DFT results

PBEsol+DMFT run on MnRh6Al5 (space group Cmmm) finished: long-time d-shell moment in the paramagnet (maximum over sites) = 3.972 μ_B, largest instantaneous d-electron local moment = 4.073 μ_B
DFT-r2SCAN run on BaGa2Al4, (110)-oriented film, about 9 Å thick (on the ordered crystal's own axes), with Si for the outermost Ga finished: vacuum work function = 3.87 eV